Within DD-RSH-CAM, Mg substituting for Ba in tetragonal perovskite TiBaO3 (remark: the perfect host is probably unstable at 0 K) is found to have a dNN(Mg–O) at q = +4 of 1.99 angstrom, a Mg dopant offset from the lattice site at q = +4 of 0.88 angstrom, a dNN(Mg–O) at q = +2 of 2.02 angstrom, a Mg dopant offset from the lattice site at q = +2 of 0.95 angstrom, a dNN(Mg–O) at q = 0 of 2.01 angstrom and a Mg dopant offset from the lattice site at q = 0 of 1.15 angstrom.
Within optB88-vdW, MoS2 (P63/mmc) (2H polytype) is found to have an a-axis lattice constant of 3.194 angstrom and a c lattice constant of 12.476 angstrom.
Within r²SCAN+rVV10, SiF2 on fluorinated monoclinic HfO2(-111) with 18.3 F/nm² (molecularly adsorbed at 0.76 per nm²) (remark: the surface is metastable, as it has a lower form; a bond of the surface opens) is found to have a q_ads (Bader, net) of 0.08 e and a ΔE_vac on adsorption of 0.09 eV.
the gas-phase protolysis Si(CH3)3(N(CH3)2) + HCl → SiCl(CH3)3 + HN(CH3)2 was studied in transition-state theory with Eckart tunneling on PBE0-D3(BJ)//ωB97X-D3(BJ) (remark: the same calculation in ωB97M-V missed its lab check on rates; overstated, as the saddle lies below the reactants), where its log10(k∞/cm³ molecule⁻¹ s⁻¹) at 100 °C equals -15.8, its log10(k∞/cm³ molecule⁻¹ s⁻¹) at 200 °C equals -15.5, its log10(k∞/cm³ molecule⁻¹ s⁻¹) at 300 °C equals -15.3 and its log10(k∞/cm³ molecule⁻¹ s⁻¹) at 400 °C equals -15.1.
A Ga atom (bonded to 4 O; 2.98 Å from the defect) at interstitial H (charge -1; as H on metal; nearest metals Zn at 1.7 Å, Ga at 1.8 Å, Zn at 2.7 Å, Ga at 2.9 Å and Zn at 3.0 Å) in amorphous InGaZnO4 was studied in LAK on r²SCAN geometries (remark: such values missed their lab check; a learned potential made the glass; usually not the lowest form at this charge), where its NQCC C_Q for Ga-71 equals 11.7 MHz.
Within DFT-PBEsol, polar orthorhombic (Pca21) Hf0.75Zr0.25O2 with La on 6.25% of the cation sites and compensating vacancies on 1.56% of the O sites (σ = 0, Hf23Zr7La2O63 SQS (one configuration), monodomain, direction 1 = longest axis, direction 3 = +P defined from the fluorite structure) (remark: not checked against measurements) is found to have a d33 piezoelectric coefficient of -2.4 pm/V, a d31 piezoelectric coefficient of -2.5 pm/V, a d32 piezoelectric coefficient of -2.5 pm/V, a d15 piezoelectric coefficient of -3.5 pm/V, a d24 piezoelectric coefficient of 7.9 pm/V and an effective thin-film piezoelectric constant d33,f, clamped in plane, along c of -4.05 pm/V.
Sc-substituted m-phase HfO2 (P21/c) with a Sc cation fraction of 12.5% and a compensating O-vacancy fraction of 3.12% (lattice-matched to the polar phase's (001) plane under +2% biaxial strain, own minimum-energy orientation, cation disorder from a single Hf28Sc4O62 SQS) was studied in DFT (r2SCAN) (remark: not checked against measurements), where its direction-averaged clamped-strain static permittivity equals 17.3, its clamped out-of-plane static permittivity, with the long and twofold axes both in the film plane equals 18.8, its mean electronic dielectric constant equals 4.46, its smallest principal component of the clamped static dielectric tensor equals 15.0, its middle principal static relative permittivity at fixed strain equals 17.8 and its highest principal static relative permittivity at constant strain equals 19.0.
A pair made of O substituting for C and interstitial H in 4H-SiC (4H polytype, charge -1, C1 symmetry, local vibrational mode: the 3rd highest of 4, a bend or wag of H across its bonds to Si and Si) was studied in PBEsol at r²SCAN's lattice, where its harmonic wavenumber equals 1188 cm^-1.
Within harmonic transition-state theory on r²SCAN+rVV10//rev-vdW-DF2, the reaction BN* → B* + N* on Mo(321) (remark: the same calculation in rev-vdW-DF2 missed its lab check on barriers) is found to have a log10 of the forward rate constant in s⁻¹ at 200 °C of -3.7, a log10 of the forward rate constant in s⁻¹ at 300 °C of -0.7, a log10 of the forward rate constant in s⁻¹ at 400 °C of 1.4 and a log₁₀(k_−1/s⁻¹), reverse step, per site with θ = 1 for each reacting adsorbate, T = 300 °C of 4.5.
The etch step (*N)2(*NH)SiBr + HF(g) → (*N)2(*NH)SiF + HBr(g) (HF replacing Br) on β-Si3N4(0001) with a mixed termination of 6.0 NH2 nm⁻² and 6.0 NH nm⁻² (in-plane cell area of 1.50 nm²) was studied in transition-state theory on r²SCAN+rVV10 (remark: this method missed its lab check on barriers), where its log10(r/s⁻¹) for barrier crossing per vacant site from the gas at 1 Torr and 250 °C equals -4.0, its log10(r/s⁻¹) for barrier crossing per vacant site from the gas at 1 Torr and 600 °C equals -1.0, its decadic logarithm of the barrier-crossing rate constant in s⁻¹ from the adsorbed state at 25 °C equals -11.7, its decadic logarithm of the barrier-crossing rate constant in s⁻¹ from the adsorbed state at 250 °C equals -0.9 and its decadic logarithm of the barrier-crossing rate constant in s⁻¹ from the adsorbed state at 600 °C equals 5.0.
the gas-phase reaction CH3C(O)CHCO → CH3C(CH)O + CO was studied in CCSD(T)//PBE0-D3(BJ) (remark: not checked against measurements; a ground state's spin is unsure), where its enthalpy of reaction at 298 K equals 306.9 kJ/mol.
Within harmonic transition-state theory on r²SCAN+rVV10//rev-vdW-DF2, W(C2H5)Cl4* → WCl4* + C2H5* on W(110) (remark: the same calculation in rev-vdW-DF2 missed its lab check on barriers; only an estimate, as no saddle converged) is found to have a log10 of the forward rate constant in s⁻¹ at 200 °C of 10.3, a log10 of the forward rate constant in s⁻¹ at 300 °C of 10.7, a log10 of the forward rate constant in s⁻¹ at 400 °C of 11.0 and a log₁₀(k_−1/s⁻¹), reverse step, per site with θ = 1 for each reacting adsorbate, T = 300 °C of 2.9.